- sigma-5 (310)[001] symmetric tilt grain boundary in fcc Al with Ga impurity, segregation site: most compressed Al, boundary area per solute atom = 1.01 nm²: r2SCAN meta-GGA (remark: this method missed its lab check) impurity segregation energy with respect to the substitutional position in bulk Al (negative = attractive) -0.02 eV